We ran DFT (PBEsol) on the (1 1 0) surface of fluorite-type nickel disilicide (9.5 Å film) and found that its γ_surf is 1.38 J/m^2.